Calculated properties

| compound | case | functional | remark | common logarithm of the net per-site reaction rate in s⁻¹ at 150 °C, competition from other reactions ignored | common logarithm of the net per-site reaction rate in s⁻¹ at 250 °C, competition from other reactions ignored | common logarithm of the net per-site reaction rate in s⁻¹ at 350 °C, competition from other reactions ignored |
|---|---|---|---|---|---|---|
| amorphous HfO2 surface bearing 6.7 OH groups per nm² | reaction O-[C3H9Si]* + HfCpCl3 → O-Hf(C5H5)Cl2* + [C3H9Si]Cl (HfCpCl3 = trichloro(cyclopentadienyl)hafnium) at a full inhibitor layer of (dimethylamino)trimethylsilane (bound by SiMe3(NMe2) + H* → SiC3H9* + C2H7N; 2.5 per nm²), 1.19 nm² cell, gas at 10 Pa | transition-state theory on ωB97M-V//r2SCAN+rVV10 | not checked against measurements; one patch of a glass that a learned potential made; with estimated vibrations | -19.4 | -16.3 | -14.2 |